Formula & Space group & Case & Method & Remark & Result \\
\hline
calcium monosilicide & Cmcm & N interstitial defect paired with a vacancy on the Ca sublattice & RPBE + defect scattering theory & not checked against measurements & residual resistivity in the dilute limit (averaged over directions) 65.3 μΩ cm per at.% \\
Mo–O bond cleavage in MoO₂(OH)-OMoO₂OH (a cluster model of MoO₃) by F⁻ in aqueous solution & - & 2 additional explicit water molecules, 1 M etchant, alternative to the lowest pathway found, incoming group binds to the metal first & ωB97M-V/SMD//B3LYP-D4 & this method missed its lab check; the metal has fewer neighbors than in many solids, so may react far more easily than its film; the metal may hold too few waters; ωB97M-V's barriers on metals are below measured ones; forms with a further bridge, which can be much lower, were left out & Gibbs energy barrier at 25 °C (largest rise from the reactants or any minimum reached first) 46.2 kJ/mol \\
pre-reaction complex of the gas-phase ligand exchange NbH₃F₂ + BH₃ → NbH₄F + BH₂F & - & multiplicity: singlet & PW6B95-D3(BJ)//ωB97X-D3(BJ) & not checked against measurements & enthalpy at 298 K relative to the separated reactants -169.1 kJ/mol \\
gallium arsenide & - & C replacing As paired with Se replacing As, charge 0, Cs symmetry, local vibrational mode: the 2nd highest of 3 & HSE06 at r2SCAN's lattice & - & harmonic wavenumber (64-site cell, one k-point) 585 cm-1 \\
H₂S/zb-ZnS(110) (one molecule per top-layer Zn, 1/3 dissociated into SH and H) & - & band of the skeletal bend at Mo bonded to Cl, two O and S (one mode per cell) at the reacting site after the step S-H* + MoO2Cl2 → S-MoO2Cl* + HCl, 1.2 nm² surface cell & r2SCAN+rVV10 & the product may have lower forms & share of the named motion in the band 78 % \\
Mo & Im-3m & ordered alloy with Ge on 1 of 16 Mo sites, neutral Mo15Ge cell of symmetry Pm-3m, in tension along [100], other stresses relaxed & r²SCAN & - & true tensile stress (at 1% tensile strain) 3.32 GPa; true tensile stress (at 2.5% tensile strain) 7.95 GPa; true tensile stress (at 5% tensile strain) 14.7 GPa; true tensile stress (at 7.5% tensile strain) 20.0 GPa; true tensile stress (at 10% tensile strain) 23.8 GPa; true tensile stress (at 12.5% tensile strain) 25.5 GPa \\
silicon & - & substitutional Sb paired with a C interstitial defect, net magnetization 0 μB (q = +1), 1 μB (q = 0) & r²SCAN & - & mass-weighted displacement ΔQ between the charge states (+1/0) 1.96 amu^½ Å; largest displacement of an atom between the charge states (+1/0) 0.30 Å \\
vapor-phase ligand metathesis of BCl₂CH₂CH₃ with Zn(C₂H₅)₂ giving BCl(CH₂CH₃)₂ and Zn(C₂H₅)Cl & - & - & ωB97M-V//ωB97X-D3(BJ) & not checked against measurements & reaction enthalpy at 298 K -94.8 kJ/mol; Gibbs energy of reaction at 100 °C and 1 bar -91.0 kJ/mol; Gibbs energy of reaction at 200 °C and 1 bar -90.0 kJ/mol; Gibbs energy of reaction at 300 °C and 1 bar -89.0 kJ/mol; Gibbs energy of reaction at 400 °C and 1 bar -88.0 kJ/mol \\
amorphous In-Ga-Zn oxide (In:Ga:Zn = 3:2:1) & - & O atom (bonded to 2 In and 1 Ga at 1.85 to 2.10 Å), defect-free, quenched sample 5 & LAK on r2SCAN geometries & such values missed their lab check; a learned potential made the glass & quadrupole coupling C_Q of ¹⁷O 5.17 MHz \\
Bi₃SbTe₆ & R3̄m & Na interstitial defect, atomically ordered alloy & HSE & - & distance from the Na atom to its nearest neighbour, Te (charge +1) 3.02 Å \\
cubic BN (F-43m) with Si on 1.56% of the N sites (1.3×10²¹ cm⁻³) & - & periodic array of neutral dopants, at the undoped r2SCAN lattice, site symmetry 3m, no spin-orbit coupling & r²SCAN & not checked against measurements; another form is close in energy, and other methods may prefer it & band velocity relative to the undoped band's (corrected for the array's band folding, valence band, at the level that one hole per dopant would reach) 0.83; spectral weight kept by the unfolded band (valence band, at the level that one hole per dopant would reach) 82 %; share of the band on Si (valence band, at the level that one hole per dopant would reach) 0.9 %; share of the band on the replaced atom before doping (valence band, at the level that one hole per dopant would reach) 1.3 % \\
amorphous In-Ga-Zn oxide (In:Ga:Zn = 1:4:1) & - & O atom (bonded to 1 In, 2 Ga and 1 Zn; 3.06 Å from the defect) at interstitial H (charge -1; as H on metal; nearest metals Zn at 1.7 Å, Zn at 1.7 Å, Ga at 2.6 Å, Ga at 3.1 Å and In at 3.3 Å) & HSE06 on r2SCAN geometries & such values missed their lab check; a learned potential made the glass; usually not the lowest form at this charge & quadrupole coupling C_Q of ¹⁷O 2.62 MHz \\
an O dangling bond (backed by one Si) with added OH near the interface of SiO2 on Si0.75Ge0.25(001) strained to Si & - & 5.4 Å into the amorphous SiO2 from interface 1 & r²SCAN & one site in one model; shallow levels aren't counted; a lower structure may be missing & stable charge across the gap of Si0.75Ge0.25 0.00 e \\
Si–H bond breaking by F⁻ attack on SiH(GeH₃)(OH)-H in water (cluster model for SiGe) & - & 3 additional explicit H₂O, etchant at 1 mol L⁻¹, associative reaction path & ωB97M-V/C-PCM//B3LYP-D4 & this method missed its lab check; no saddle was found, so a constrained structure stands in for it & Gibbs energy of the first transition state relative to the separated reactants (Si-F forms, 25 °C) 46.7 kJ/mol; Gibbs energy of the second transition state relative to the separated reactants (Si-H breaks, 25 °C) 74.4 kJ/mol \\
a-InZnO (In:Zn = 5:1) & - & O atom (neighbours In at 2.08 Å (which has 5 O), In at 2.12 Å (5 O), In at 2.15 Å (6 O); 3.88 Å from the defect) at an O vacancy (charge 0; the missing O was bonded to 3 In; nearest metals In at 1.6 Å, In at 1.7 Å, In at 2.0 Å and In at 3.8 Å) & r²SCAN & not checked against measurements; a learned potential made the glass; with the core hole its sign may differ & initial-state O 1s binding-energy shift (relative to its element's mean in the defect-free film) -0.71 eV; initial-state O 1s binding-energy shift (relative to the same atom without the defect) -0.73 eV \\
transition structure for formation of HfH₄ and SiH₃OCH₃ via gas-phase ligand exchange of HfH₃(CH₃O) with SiH₄ & - & singlet PES & ωB97X-D3(BJ) & - & magnitude of the imaginary frequency 284 cm-1; Hf-Si distance (additional bond between the two reactants) 3.08 Å; Hf-Si Mayer bond order (additional bond between the two reactants) 0.20; total Hirshfeld charge on the first reactant's atoms 0.08 e \\
C vacancy near the SiO₂/4H-SiC(11̄00) interface & - & 4H-SiC, 0.2 Å in from interface 2, bonding 1 O + 3 Si & r²SCAN & one site in one model; the defect moves or rebonds away from this site; includes a wider rearrangement of the stack; the same calculation in HSE06 missed its lab check & effective correlation energy U (charge +1) -0.01 eV; effective correlation energy U (charge 0) 3.70 eV; effective correlation energy U (charge -1) -0.34 eV \\
F-43m GaP host with oxygen incorporated at 1.56% of the phosphorus lattice positions (3.9×10²⁰ cm⁻³) & - & neutral dopants in a periodic supercell, undoped r2SCAN lattice parameters, without SOC & TASK on r2SCAN geometries & not checked against measurements & shift of the valence band edge on doping (aligned at the host's cores) -0.034 eV; spectral weight kept by the valence band edge 96 %; share of the valence band edge on O 0.4 %; spin splitting of the valence band edge (minority minus majority) 0.005 eV; shift of the conduction band edge on doping (aligned at the host's cores) 0.024 eV; spectral weight kept by the conduction band edge 96 % \\
Cu substituting for Mo at the tetragonal MoSi₂(110)/N-terminated TiN(111) coincidence interface & - & solute coverage 1 atom per 0.71 nm², 4:9 coincidence cell, 0.1° rotation, TiN strained 0.9% and 0.6% & GGA-PBEsol & not checked against measurements; an idealized interface, with no sites tried inside the TiN; the solute relaxes over 1 Å off that site & segregation energy from a substitutional site in bulk MoSi2 (negative if bound) (most stable site) -2.28 eV \\
a-InZnO (In:Zn = 1:1) & - & O atom (of a hydroxyl; neighbours Zn at 1.98 Å (which has 3 O), In at 2.30 Å (6 O), Zn at 2.40 Å (5 O); H at 0.991 Å; 0.99 Å from the defect) at interstitial H (charge -1; as a hydroxyl; nearest metals Zn at 2.3 Å, In at 2.5 Å, Zn at 2.5 Å, Zn at 2.7 Å and In at 3.0 Å) & LAK ΔSCF on r2SCAN geometries & a learned potential made the glass; it may ionize in a larger cell; metals trap two of the electrons, and in HSE06 such forms are almost never as stable as charge +1; includes a lasting rearrangement of the glass; without the cell's charged background, about 0.2 eV higher per unit of positive charge & core-level O 1s binding-energy shift (relative to its element's mean in the defect-free film) 0.60 eV \\
reaction Hf(MeCp)2N* + H* → Hf(MeCp)N* + MeCpH* on Hf/N-terminated HfN(100) & - & MeCpH: 1-methylcyclopentadiene & rev-vdW-DF2 & this method puts whole depositions too far uphill; an adsorbate's ring lies on the surface, and has nearly left its metal & reaction energy (each species adsorbed separately) 0.79 eV \\
the aqueous cleavage of the Ge-H bond of Ge(GeH3)3-H (a cluster model of germanium) by F⁻ with NH4⁺ & - & 3 further explicit waters, etchant at 1 mol/L, its parts already together, direct path with no adduct & LC-ωPBE-D3(BJ)/SMD//B3LYP-D4 & this method missed its lab check; ωB97M-V's barriers for Ge and SiGe are far above those from measured etch rates & Gibbs energy barrier at 25 °C (largest rise from the reactants or any minimum reached first) 156.4 kJ/mol; log10 of the Eyring rate per bond in s⁻¹ (25 °C, 1 mol/L of preassociated etchant) -14.6 \\
CuAu-I GaAlAs₂ & - & Re replacing Ga, atomically ordered alloy & G0W0 from r2SCAN + r2SCAN relaxation energies & spin-orbit coupling matters here, and is left out; less sure for a partly filled d or f shell; a charge may not be stable; not converged with the cell's size; not checked against measurements & transition level above valence band (0/-1) 1.87 eV \\
2H-MoSe₂ (space group P63/mmc) with Cl replacing 2.08% of the Se atoms (6.7×10²⁰ cm⁻³) & - & bulk layered material, dopants in the neutral charge state, periodically repeated, pristine-host r2SCAN+rVV10 cell parameters, 3m point symmetry at the dopant site & r2SCAN on r2SCAN+rVV10 geometries & the same calculation in HSE06 missed its lab check; another form is close in energy, and other methods may prefer it & change from spin-orbit coupling in the optical effective mass (undoped host with as many electrons in rigid bands) 0.0 % \\